Calculated properties

r2SCAN meta-GGA run on FeIr7 (Fm-3m), neutral Fe vacancy (V(Fe)), Fe-rich finished: formation energy = 2.01 eV
r2SCAN meta-GGA run on TbAl4(011) slab (Imma) finished: work function = 4.32 eV
r2SCAN+rVV10 run on WO2F2(100) slab (Pmc21) finished: ionization energy = 9.14 eV
r2SCAN+U run on GdMoO4F (P21/c) finished: calculated least direct gap = 4.36 eV
DFT (PBEsol) run on Sc6TcPd5(010) slab (Cmmm) finished: work function = 3.84 eV
r2SCAN meta-GGA run on Li2HfTeO6 (R3) finished: formation energy = -2.33 eV per atom
r2SCAN+rVV10 run on NaAlTe2 (I4/mcm) finished: formation energy = -0.81 eV per atom
r2SCAN+D4 run on PrRhI (P-3m1) finished: volume = 31.2 Å³ per atom
r2SCAN meta-GGA run on MgZn2Te3(010) slab (Cc) (remark: on (010), C next to Zn, H to Te and Zn) finished: barrier to splitting adsorbed CH4 in r2SCAN = 2.19 eV, barrier to splitting gaseous CH4 in r2SCAN = 2.032 eV, transition-state energy for splitting CH4 in r2SCAN = 2.03 eV
AMSET in r2SCAN with spin-orbit coupling run on YSc3O6 (P21/m), temperature: 300, carriers: electrons, doping: 19 finished: mobility of electrons at 300 K by AMSET = 45 cm²/(V s), Seebeck coefficient with 10¹⁹ electrons per cm³ at 300 K by AMSET = -261 μV/K, peak power factor with electrons at 300 K by AMSET = 6.3 μW/(cm K²)
r2SCAN+U+rVV10 run on MnFe3O5(025) slab (Cmcm) finished: surface energy = 1.28 J/m²
r2SCAN meta-GGA run on Zr2SbN2 (P63/mmc), elements: metals finished: energy of the cheapest swap of two unlike atoms = 5.95 eV
vdW-DF-cx run on 1T-SnSe2 (P-3m1) finished: calculated least direct gap = 0.80 eV; vs experiment: smallest direct gap = 1.62 eV (CdI2 type, single crystal, 300 K, forbidden direct transitions, optical absorption edge)
r2SCAN meta-GGA run on Fe2CrAl (Fm-3m) finished: formation energy = 0.00 eV per atom
r2SCAN meta-GGA run on Ti2Ge3(010) slab (Cmce) finished: surface energy = 1.40 J/m²
HSE06 hybrid DFT run on BaRu2O6 (P-31m) finished: calculated band gap = 2.19 eV